Computed values

At the WC level, cadmium tin telluride (CdSnTe2) [R-3m] (remark: doubtful: it includes the strain energy of another functional's geometry) shows an energy of formation of -0.27 eV/atom. At the SCAN level, molybdenum diarsenide (MoAs2) [P-6m2] shows an energy of formation of -0.20 eV/atom.